Compound, Symmetry, Case, Method, Remark, Result
"amorphous multicomponent oxide with In, Ga and Zn cations in a mole ratio of 3:2:1", -, metal with a share of the trapped electrons at an O vacancy holding one H (charge -1; with two electrons trapped on metals), LAK ΔSCF on r²SCAN geometries, "not checked against measurements; a learned potential made the glass; without the cell's charged background, about 0.2 eV higher per unit of positive charge; most sites may ionize in a larger cell; some sites include a lasting rearrangement of the glass; most sites are probably less stable than at charge +1", "mean In 3d core-level binding-energy shift over 9 In sites (relative to the In mean in the defect-free film) -0.54 eV; minimum In 3d core-level binding-energy shift over 9 In sites (relative to the In mean in the defect-free film) -0.98 eV; maximum ΔEB(In 3d) over 9 In-occupied sites, referenced to the mean for In in the defect-free film -0.07 eV"
Mg + Ba system (two neutral atoms in free space), -, lowest electronic state found, scalar-relativistic r²SCAN, -, energy of the second-lowest electron configuration found relative to the lowest at r = 2.4 Å 0.57 eV; energy of the second-lowest electron configuration found relative to the lowest at r = 2.6 Å 0.32 eV; energy of the second-lowest electron configuration found relative to the lowest at r = 2.8 Å 0.05 eV; energy of the second-lowest electron configuration found relative to the lowest at r = 3 Å 0.19 eV; energy of the second-lowest electron configuration found relative to the lowest at r = 3.25 Å 0.17 eV; energy of the second-lowest electron configuration found relative to the lowest at r = 3.5 Å 0.02 eV
gaseous GaMe2(NEt2)⁺, -, "doublet, cation of: (diethylamido)dimethylgallium", ωB97X-D3(BJ), -, Ga–C distance (center to ligand) 1.934 angstrom; d(Ga–N) 2.020 angstrom; ∠C–Ga–C 143 degrees; minimum C-Ga-N angle 107 degrees; largest carbon–gallium–nitrogen bond angle 110 degrees
rocksalt-structured AlN with 4.17% of its cation sites taken by Ca and 4.17% by Hf, -, "stress-free, one quasi-random Al44Ca2Hf2N48 cell", HSE06 on r²SCAN+rVV10 geometries, this method missed its lab check, calculated bandgap energy (counting any defect levels) 4.14 eV
fcc Cu(111) / Zr-terminated P6/mmm Zr4Al3(10-10) junction, -, "listed from the bottom up, matched at 15:3 surface cells, strained by up to 2.5%, each crystal's close-packed rows turned from the last one's by 16°", r²SCAN + Landauer transport, this method missed its lab check on sharp joins of pure metals; an idealized interface, ASR (area-specific resistance) 2.58 fΩ m²; mean electron reflection probability for incidence from the lower Cu 79.8 %; average reflection probability of electrons arriving from the overlying Zr₄Al₃ 36.4 %; G/A (Landauer) 0.2249 ×10¹⁵ S/m²
"tricarbonyl(2,3-dimethylbutadiene)ruthenium adsorbed on Si(100)-(2×1), with one H on each dimer atom", -, "coverage 0.85 per nm², intact", r²SCAN+rVV10, -, "min. nonbonded d(Ru···H), Ru in adsorbate, H in surface 3.14 angstrom"
gas-phase reaction InCl2(StBu) → InCl2 + StBu, -, -, CCSD(T)//PBE0-D3(BJ), not checked against measurements, BDE_298 283.9 kJ/mol
bare Ru(0001), -, "surface Ru atom (bonded to H and 9 Ru, and to Si of the adsorbate; 0.1 Å above the adsorbate-free surface's top heavy atom; one of 3 alike) beside intact adsorbed SiH3, coverage 0.99 per nm²", r²SCAN ΔSCF on r²SCAN+rVV10 geometries, "its lab check passed, but had no case like this; at best metastable, as a reacted form is lower", Fermi-referenced Ru 3d5/2 XPS binding energy calibrated to a single measured peak 279.71 eV; ΔEB(Ru 3d5/2) relative to the substrate line -0.28 eV; initial-state term of ΔEB(Ru 3d5/2) relative to the substrate line -0.34 eV; relaxation contribution to the Ru 3d5/2 chemical shift with respect to the substrate peak 0.06 eV
"antipolar orthorhombic (Pbca) Hf0.5Zr0.5O2 with La on 6.25% of the cation sites, Al on 6.25% of the cation sites and compensating vacancies on 3.12% of the O sites", -, "stress-free, one quasi-random Hf14Zr14La2Al2O62 cell", r²SCAN+rVV10, -, effective coordination number of lanthanum 6.8; mean interatomic distance from La to its bonded neighbors 2.410 angstrom; effective coordination number of hafnium 6.6; mean interatomic distance from Hf to its bonded neighbors 2.127 angstrom; effective coordination number of zirconium 6.5; mean interatomic distance from Zr to its bonded neighbors 2.139 angstrom
gaseous Zr(SiH3)(NMe2)3, -, -, PBE0-D3(BJ), -, dipole moment 4.17 D; ε_HOMO -6.13 eV; calculated ε_LUMO − ε_HOMO 5.65 eV; zero-point vibrational energy 703.2 kJ/mol; absolute entropy at 298 K (standard state) 582 J/(mol K); harmonic frequency of the mode with the highest IR intensity 2129 1/cm
substitutional In impurity at a lattice site 4.1 Å beneath the (111) surface of Cu, -, -, RPBE on rescaled rev-vdW-DF2 geometries, the same calculation in rev-vdW-DF2 missed its lab check on pure metals, "In-on-Cu defect formation energy E_f (chemical potentials: gas-phase InH₃ − 3/2 H₂ for In, elemental solid for Cu) -1.28 eV"
"Cu native-oxide surrogate, Cu₂O(100) with 5.6 bridging OH per square nanometer", -, "reaction MoOF4 → MoOF3* + F*, 1.43 nm² cell", rev-vdW-DF2//r²SCAN+rVV10, not checked against measurements, E(adsorbed products) − E(separated reactants) -0.41 eV
bare (1̄11) surface of monoclinic HfO₂, -, "C atom (in C9H17HfN2; bonded to 3 H and N; one of 4 alike) of the adsorbed product of the step HfCp(NMe2)3 → Hf(C5H5)(NMe2)2* + NMe2*, coverage 0.76 per nm²", r²SCAN ΔSCF on r²SCAN+rVV10 geometries, not checked against measurements; the product may have lower forms, carbon 1s binding energy relative to that of C bonded to 3 H and one N in cyclopentadienyl tris(dimethylamino)hafnium vapour 0.00 eV; initial-state C 1s binding-energy shift vs. C bound to 3 H and N in gas-phase CpHf(NMe2)3 1.04 eV; electronic relaxation component of the C 1s core-electron binding energy (CEBE) shift from C coordinated by 3 H and one N in gas-phase (C5H5)Hf[N(CH3)2]3 -1.04 eV
H_i in a-In-Zn-O (In:Zn = 5:1), -, mean over sites, DD-PBE0, "a learned potential made the glass; not checked against measurements; some of its traps are shallow in r2SCAN, and may ionise in a larger cell", "(−/+) thermodynamic transition level below the conduction band edge -0.87 eV; energy separation EC − ET for the +1/-1 transition, each charge state having made any downhill hop -0.89 eV"
HfB₂, P6/mmm, Cuᵢ migration, r2SCAN, -, Bader charge on Cu at the saddle point -0.40 e; Cu magnetic moment at the saddle point 0.0 μB; relaxation volume ΔV_rel at the transition state 18.3 Å3; closest Cu-B contact in the saddle-point configuration 2.03 angstrom; closest Cu-Hf contact in the saddle-point configuration 2.08 angstrom
amorphous In-Ga-Zn oxide (In:Ga:Zn = 1:2:1), -, "O atom (bonded to 2 In and 2 Zn; 3.00 Å from the defect) at an O vacancy (charge 0; the missing O was bonded to 3 In and 1 Ga; nearest metals In at 1.3 Å, Ga at 2.0 Å, In at 2.4 Å, In at 2.5 Å and Zn at 3.1 Å)", r2SCAN, such values missed their lab check; a learned potential made the glass, electric quadrupole coupling constant C_Q of the O-17 nucleus -1.95 MHz; EFG asymmetry parameter η 0.52